Simulation summary

Within r²SCAN, copper on the cobalt site in Ir4CoAl5 in P4/mmm, #123 (1/4 substitution) is found to have an energy of substitution of 0.80 eV.
Within r²SCAN, a neutral platinum vacancy defect (next to 5 S and 1 Te) in a sheet of Pt3TeS5 (vs. pure elements, 27 atoms/cell) is found to have an energy of formation of 2.55 eV.
A neutral gallium vacancy defect (next to 1 As and 3 P) in Ga6P5As in P2, #3 (vs. pure elements, 24 atoms/cell) was studied in HSE (remark: doubtful: it includes the strain energy of another functional's geometry), where its energy of formation equals 4.91 eV.
SrVNiAs2 in I-4m2, #119 was studied in r2SCAN+rVV10, where its average DOS within approximately ±0.4 eV of the Fermi level equals 0.485 states/eV per atom, its spin polarisation in the vicinity of the Fermi level equals 40.34 % and its largest atomic spin magnetic moment equals 1.543 μ_B.
Experimentally, LiBi (P4/mmm) has a = 3.361, c = 4.247 Å (α, tetragonal). alpha-LiBi was studied in r²SCAN (remark: doubtful: the k-mesh, or the interpolation on it, may be too coarse), where its cell parameter a equals 3.355 angstrom and its unit-cell parameter c equals 4.191 angstrom.
The (311) face of auricupride (AuCu3) (film thickness 4.5 Å) was studied in r2SCAN+SOC, where its average DOS within approximately ±0.2 eV of the Fermi level equals 0.328 states/eV per atom.
The (100) surface of InBi in I4/m (12.0 Å film) was studied in GGA-PBEsol, where its calculated band gap Eg equals 0.00 eV.
SrPdAgGe2 in I-4m2, #119 was studied in r2SCAN+D3(BJ), where its average DOS within approximately ±0.4 eV of the Fermi level equals 0.416 states/eV per atom.
Within AM05, Tl substituting for Al in Ag7Al in Fm-3m (1 in 4) (remark: doubtful: it includes the strain energy of another functional's geometry) is found to have an energy of substitution of 0.70 eV.
Sodium on the barium site in Ba2LaRuO6 in P-1, #2 (1/6 substitution) was studied in GGA-PBEsol (remark: not the ground state; doubtful: the cell isn't fully relaxed), where its energy of substitution equals 3.58 eV.
Within EAM (force field), Mg2Pd5Al in Pbam, #55 (remark: doubtful: it relaxed to a cell whose proportions differ from the given one's by over 8%; without LO-TO splitting) is found to have a highest Γ-point phonon frequency of 352 cm-1.
A neutral oxygen vacancy defect in Fr4IrO4 in C2/m, #12 (calculated in a cell of 36 atoms) was studied in r²SCAN (remark: not the ground state), where its average outward relaxation of the first-neighbor shell around the defect equals 0.234 angstrom and its maximum host-atom displacement equals 0.520 angstrom.
Within HSE, the (11-20) face of Ti2InS in R3m, #160 (film thickness 10.0 Å) (remark: doubtful: it includes the strain energy of another functional's geometry) is found to have a specific surface energy of 1.24 J m-2.
A neutral H vacancy (6-fold site) in a sheet of LaH2Cl (72-atom cell) was studied in r2SCAN+D3(BJ), where its net spin magnetization integrated over the cell equals 1 μ_B and its largest atomic spin magnetic moment equals 0.064 μ_B.
Within r2SCAN+SOC, the (110) face of Zr2AuAg in P4mm, #99 (film thickness 4.9 Å) is found to have a specific surface energy of 1.54 J m-2.
Within r²SCAN, lead on the silicon site in Co2ZrSi2 in I4/mmm, #139 (1/10 substitution) is found to have an average DOS within approximately ±0.4 eV of the Fermi level of 0.549 states/eV per atom.
Within HISS, a neutral palladium antisite on the barium site in BaPd4Bi2 in P4_2/mnm, #136 (calculated in a cell of 28 atoms) is found to have an average DOS within approximately ±0.4 eV of the Fermi level of 0.421 states/eV per atom.
Within GGA-PBEsol, a neutral arsenic vacancy defect in Ag2SnAsSe4 in P1, #1 (vs. pure elements, 32 atoms/cell) is found to have an energy of formation of 0.20 eV.
Within GGA-PBEsol, Fe substituting for Mn in V2MoMn in Fm-3m (1 in 8) is found to have an energy of substitution of 0.03 eV.
A slab model of the (11-20) surface of Ba2PdGe (about 9 Å thick, orientation given in the ordered crystal's axes, with gold in place of the outermost palladium) was studied in GGA-PBEsol, where its calculated band gap Eg equals 0.00 eV.
The (100) face of PbSe2 in I4/mcm, #140 (film thickness 9.6 Å) was studied in WC (remark: doubtful), where its work function equals 4.73 eV.
Iron on the nickel site in NiSnO3 in R3c, #161 (1/8 substitution) was studied in PBEsol+U (remark: doubtful: the moment doesn't fit the electron count, so bands are partly filled on this k-mesh), where its net spin magnetization integrated over the cell equals 2.518 μ_B and its largest atomic spin magnetic moment equals 3.979 μ_B.
The (010) face of In4NP2As in Cm, #8 (film thickness 4.0 Å) was studied in PET-MAD-S 1.6 (machine-learned potential), where its specific surface energy equals 0.51 J m-2.
A neutral iridium interstitial in Mg3Y3IrPt2 in P31m, #157 (calculated in a cell of 27 atoms) was studied in GGA-PBEsol, where its average DOS within approximately ±0.4 eV of the Fermi level equals 0.596 states/eV per atom.